[DD-PBE0 on HSE06 geometries] 2H-AlN, oxygen at the nitrogen position complexed with titanium at the aluminum position (ON–TiAl), charge 0, spin 1, about Cs symmetry, nucleus: N with 3 Al at 1.85 to 1.86 Å and 1 Ti at 2.14 Å, 2.14 Å from the atom with the most spin: isotropic ¹⁴N hfcc = -2.41 MHz, ¹⁴N dipolar HFCC A_dip (A∥ = A_iso + 2A_dip) = 0.37 MHz, ¹⁴N quadrupole coupling constant e²qQ/h = -0.30 MHz, N↑ − N↓ in the atom's Voronoi cell = 0.036 electrons